DFT results

According to r²SCAN, Sr2CaSn9 (space group P4/mmm) has a volume of 27.9 Å3/atom. According to r²SCAN+rVV10, rhombohedral Cs4 Pu1 S8 U3 (space group #166) has a mean Cs Bader volume of 36.0 Å3, a mean U Bader volume of 21.7 Å3, a mean Pu Bader volume of 21.5 Å3 and a mean S Bader volume of 31.3 Å3. According to r²SCAN, trigonal Ir1 La1 O6 Rh1 (space group #163) has a Bader partial charge averaged over La sites of 2.29 e, a Bader partial charge averaged over Rh sites of 1.57 e, a Bader partial charge averaged over Ir sites of 2.12 e and a Bader partial charge averaged over O sites of -1.00 e. According to r²SCAN, La3Fe2Ga3 (space group C2/m) has a density of states at the Fermi energy of 0.58 per eV per atom. According to r²SCAN+U+rVV10, TlCrSnCl6 (space group P312) has a separation of the two highest valence bands in the VBM spin channel of 0.06 eV. According to r²SCAN, orthorhombic Ag2 S4 Sr1 V1 (space group #23) has a size of the S NMR quadrupolar coupling C_Q of 8.66 MHz and a highest S NQR frequency of 4.50 MHz. According to r²SCAN+rVV10, orthorhombic Ag2 Al1 Se4 Sr1 (space group #23) has an elastic stiffness constant C11 of 106 GPa, an elastic stiffness constant C12 of 48.5 GPa, an elastic stiffness constant C13 of 35.6 GPa, an elastic stiffness constant C22 of 84.1 GPa, an elastic stiffness constant C23 of 33.1 GPa and an elastic stiffness constant C33 of 62.4 GPa. At the r²SCAN level, Sr2MnRh4As3 (space group P-4m2) shows a formation enthalpy of -0.81 eV per atom. According to r²SCAN+rVV10, monoclinic Cd2 I8 Tc1 (space group #12) has a formation enthalpy of -0.41 eV per atom. At the HSE level, orthorhombic Co1 Cr1 Fe1 O4 (space group #74) shows a largest absolute integrated magnetization in any Fe atomic sphere of 3.79 Bohr magnetons, a largest absolute integrated magnetization in any Co atomic sphere of 2.56 Bohr magnetons and a largest absolute integrated magnetization in any Cr atomic sphere of 2.42 Bohr magnetons. At the r²SCAN+rVV10 level, monoclinic Ag3 Br6 Na2 Tl1 (space group #12) shows a Tl 6s orbital occupancy per atom of 1.9, a centre of gravity of the occupied Tl 6s states with respect to the top of the valence band of -4.25 eV, a Tl 6p orbital occupancy per atom of 1.0, an Ag 4d orbital occupancy per atom of 9.9, a centre of gravity of the occupied Ag 4d states with respect to the top of the valence band of -2.66 eV and a Br 4p orbital occupancy per atom of 5.6. According to r²SCAN, tetragonal As1 Fe1 Ni1 (space group #129) has a ⟨ε_2^inter⟩ (800–2500 nm) of 22.